At the r²SCAN+rVV10 level, the (110) surface of Sr3BeN2O (P4/mmm) (13.2 Å film) shows an electron affinity of 1.69 eV. At the DFT (LDA) level, matlockite-type BaFI(100) surface (film thickness 13.8 Å) shows an electron affinity of 1.70 eV. According to HSE12s, the neutral point defect Vac_S (next to 3 Al and 1 Ga) in a sheet of AlGaS3 (20-atom simulation cell) (remark: doubtful) has an electron affinity of 3.74 eV. According to DFT-PBEsol, the (010) surface of Rb2AgNbS4 (Fddd) (13.5 Å film) has an electron affinity of 3.16 eV. At the DFT-HSE06 level, orthorhombic InCuS2(100) surface (Pnma) (film thickness 12.8 Å) shows an electron affinity of 4.65 eV. As measured, InCuS2 (chalcopyrite, I-42d) has an electron affinity of 4.04 eV. At the vdW-DF2 level, orthorhombic InAgS2(100) surface (film thickness 10.5 Å) shows an electron affinity of 5.21 eV. At the SCAN+rVV10 level, rhombohedral ordered In0.2Ga0.2Al0.6Sb(11-20) surface (R3m) (film thickness 6.6 Å) shows an electron affinity of 4.78 eV. At the mBEEF level, orthorhombic MoYN3(100) surface (Ama2) (film thickness 11.2 Å) shows an electron affinity of 3.00 eV. At the HISS level, a neutral Co-on-Mn antisite in a sheet of Mn2CoO6 (27-atom cell) (remark: not the ground state) shows an electron affinity of 6.53 eV. According to DFT-PBEsol, the (100) surface of Cs2Rb2OAt2 (I4/mmm) (11.3 Å film) has an electron affinity of 1.92 eV. At the DFT-HSE06 level, cubic FeYF6(001) surface (Fm-3m) (film thickness 8.2 Å) shows an electron affinity of 5.16 eV. According to DFT-PBEsol, a (11-20) thin film of Zn2MgP2 (approximately 8 Å thick, indexed in the ordered unit cell, with Be on the outermost Zn sites) has an electron affinity of 3.74 eV. At the DFT (LDA) level, orthorhombic CsPSSe2(110) surface (Immm) (film thickness 17.0 Å) shows an electron affinity of 3.47 eV. At the r²SCAN+D3(BJ)-ATM level, the (100) surface of YAgS2 (C2) (10.0 Å film) shows an electron affinity of 4.06 eV. At the r²SCAN+SOC level, the (010) surface of Sc2Te3 (C2/m) (6.1 Å film) shows an electron affinity of 4.14 eV. According to r²SCAN+rVV10, monoclinic AuCsSe3(010) surface (C2/c) (film thickness 13.1 Å) has an electron affinity of 3.84 eV. At the DFT-PBEsol level, rhombohedral SnPb3MgS5(11-20) surface (R3m) (film thickness 8.1 Å) (remark: doubtful: the cells may differ in a second way, such as a distortion that only some of them made, so their differences needn't come from the stated change) shows an electron affinity of 3.27 eV. At the DFT-PBEsol level, the (010) surface of Ga3Al3Sb2PAs3 (Cm) (18.4 Å film) shows an electron affinity of 4.29 eV. At the DFT-PBEsol level, monoclinic ordered In0.2Al0.8As0.6Sb0.4(010) surface (Cm) (film thickness 6.3 Å) shows an electron affinity of 4.98 eV. At the DFT-HSE06 level, the (100) surface of Cs2PtF4Cl2 (I4/mmm) (7.0 Å film) shows an electron affinity of 3.92 eV. According to DFT-r2SCAN, the neutral point defect Vac_Te (next to 3 Bi and 3 Sb) in a sheet of BiSbTe3 (20-atom simulation cell) (remark: doubtful) has an electron affinity of 4.41 eV. At the BEEF-vdW level, the (100) surface of MgZn4Se5 (I-4) (4.5 Å film) shows an electron affinity of 4.01 eV. At the DFT-PBEsol level, monoclinic Ga4InNAs4(010) surface (Cm) (film thickness 7.8 Å) shows an electron affinity of 3.98 eV. According to HSE12s, tetragonal Cs5HF4(110) surface (I4/m) (film thickness 13.4 Å) has an electron affinity of 0.53 eV. According to DFT-HSE06, the (010) surface of MgCuInTe3 (Cm) (6.6 Å film) has an electron affinity of 3.86 eV. At the SG4 level, rhombohedral NiBaF6(11-20) surface (R-3m) (film thickness 11.0 Å) shows an electron affinity of 6.97 eV. According to HISS, a (100) thin film of SrSiAs2O8 (~12 Å thick, indexed on the ordered crystal's axes) has an electron affinity of 8.05 eV. According to HSE06+D3, an ultrathin sheet of β-CuI (P-3m1) (1L) has an electron affinity of 2.27 eV. Experiment gives CuI (F-43m) an electron affinity of 2.1 eV. According to HSE12s+SOC, monoclinic HgCu2SiS3Se(010) surface (Cm) (film thickness 3.9 Å) has an electron affinity of 4.18 eV. According to HSEsol, N substituting for Se (site 3 of 3) in a sheet of In8Te2Se3S3 (1 in 6) (remark: doubtful) has an electron affinity of 4.87 eV. According to DFT (LDA), rhombohedral ordered In0.25Al0.75P0.25As0.75(11-20) surface (R3m) (film thickness 6.1 Å) has an electron affinity of 5.00 eV. According to DFT-HSE06, orthorhombic TaLaN2O(010) surface (Pbcm) (film thickness 8.4 Å) has an electron affinity of 2.91 eV.